Within HSE12s, Ti3Co (P63/mmc) (on the lattice of Ti3Ga) is found to have a D(E) averaged from about 0.2 eV below to about 0.2 eV above EF of 1.031 states/eV per atom.
SbTe2 (C2/m) was studied in LDA (remark: without LO-TO splitting), where its top zone-centre optical mode equals 158 cm⁻¹.
tetragonal SnCdNaKS₄ (#82) was studied in r2SCAN+D3(BJ)-ATM, where its calculated electronic band gap equals 2.48 eV.
Within SevenNet-l3i5 (machine-learned potential), orthorhombic Al₄YAg (#71) (remark: doubtful: it relaxed to a cell whose proportions differ from the given one's by over 8%) is found to have an enthalpy of formation of -0.26 eV per atom.
W3MoS3Se5 (P3m1) (at 4.5 GPa) was studied in r2SCAN+D3(BJ) (remark: without LO-TO splitting), where its top zone-centre optical mode equals 434 cm⁻¹.
tetragonal Re₃Si₄ (#139) was studied in PET-OMat-S (machine-learned potential) (remark: without LO-TO splitting), where its top zone-centre optical mode equals 418 cm⁻¹.
Within MACE-MPA-0 (machine-learned potential), trigonal V₂SnSrO₈ (#164) ((112̄0) biaxial strain, ε∥ = -4.5%, ε⊥ = 0) is found to have a ΔE vs. the undeformed cell of 36.04 meV/atom and a mean in-plane stress (negative in compression) of -8.286 GPa.
orthorhombic NiRhWV (#47) was studied in GGA-PBEsol, where its average volume per atom equals 13.0 Å³/atom.
Within CHGNet 0.3.0 (machine-learned potential), triclinic SnCuF₆ (#2) (uniaxial [010] strain of -3%) is found to have a ΔE vs. the undeformed cell of 0.968 meV/atom and an applied uniaxial stress (σ > 0 for tension) of -0.727 GPa.
Within GGA-PBEsol, tetragonal Mg₂GeS₄ (#121) is found to have an enthalpy of formation of -0.96 eV per atom.
rhombohedral CrZnF₆ (#148) (uniaxial [0001] strain of +2.4%) was studied in GAM, where its largest atomic spin magnetic moment equals 2.165 μ_B, its ΔE vs. the undeformed cell equals 1.427 meV/atom and its applied uniaxial stress (σ > 0 for tension) equals 1.494 GPa.
Within r²SCAN, orthorhombic ordered Ge₀.₃Si₀.₇ (#44) (uniaxial [010] strain of +0.5%) is found to have a calculated electronic band gap of 0.59 eV. Experimentally, Ge0.3Si0.7 (alloy, amorphous) has an optical gap of 1.5 eV (film, hydrogenated amorphous alloy).
rhombohedral Ni₄CaO₈ (#166) (uniaxial [0001] strain of -1%) was studied in HSE, where its largest atomic spin magnetic moment equals 1.732 μ_B, its ΔE vs. the undeformed cell equals 0.495 meV/atom and its applied uniaxial stress (σ > 0 for tension) equals -1.333 GPa.
hexagonal Au₃Mo (#194) was studied in PBEsol+SOC, where its D(E) averaged from about 0.2 eV below to about 0.2 eV above EF equals 1.087 states/eV per atom.
monoclinic Ga₃SeS (#10) was studied in WC, where its calculated electronic band gap equals 0.00 eV.
rhombohedral Li₂Si (#166) was studied in r²SCAN, where its average volume per atom equals 16.8 Å³/atom.
Within GGA-PBEsol, cubic HfCa₆S₈ (#225) is found to have an enthalpy of formation of -2.11 eV per atom.
rock salt YN (uniaxial [001] strain of -3%) was studied in PET-OMAD-S (machine-learned potential), where its ΔE vs. the undeformed cell equals 14.03 meV/atom and its applied uniaxial stress (σ > 0 for tension) equals -11.04 GPa.
Within r2SCAN+D3(BJ), monoclinic ordered Hf₀.₅Ti₀.₅Te₂ (#10) (at p = 1.5 GPa) is found to have a calculated electronic band gap of 0.00 eV.
rhombohedral GaIn₃Sc₃N₇ (#160) (+1% biaxial strain parallel to (0001)) was studied in GGA-PBEsol (remark: doubtful), where its mean clamped-ion dielectric constant equals 10.35 and its orientationally averaged refractive index in the long-wavelength limit equals 3.217.
Within GGA-PBEsol, orthorhombic InTl₂Co₄Mn (#47) is found to have an average volume per atom of 14.3 Å³/atom.
Within r2SCAN+D3(BJ)+SOC, Pd3TeS3Se2 (Cm) is found to have an enthalpy of formation of -0.31 eV per atom.
Ti2MoC (C2/m) was studied in HSE, where its average volume per atom equals 13.0 Å³/atom.
Within r²SCAN, tetragonal Au₅PtCr₂ (#139) is found to have a net magnetization of 1.12 μB/atom.